La2MnIr4Ga3 intermetallic (P-4m2, no. 115)
functional: DFT (r2SCAN)
largest magnetic moment from the spin density integrated over an atomic sphere: 3.76 μB

La2IrAgAl (P21/m)
functional: DFT (r2SCAN)
remark: metallic, and in good metals electrons carry most of the heat
Pugh's ratio B/G: 4.15
longitudinal speed of sound: 3.11 km s⁻¹
shear wave velocity: 1.33 km s⁻¹
average sound velocity: 1.50 km s⁻¹
Debye temperature θD: 153 K
minimal lattice thermal conductivity (k_min): 0.38 W/mK